{"compound": "hafnium zirconium silicide HfZrSi2", "space_group": "P21/m, monoclinic", "method": "LDA", "N(E) within ~0.2 eV of E_F [states/eV per atom]": 0.246}
{"compound": "wurtzite CdSe", "space_group": "P63mc, hexagonal", "system": "+1.5% uniaxial strain parallel to [11-20]", "lab value": "unstrained CdSe (P63mc): band gap = 1.74 eV (300 K)", "method": "LDA", "theoretical bandgap energy [eV]": 0.44}